Simulation summary

crystal & space group & method & formation energy [eV per atom] \\
\hline
Sn7Ge6Si3 & Pm & DFT-HSE06 & 0.10 \\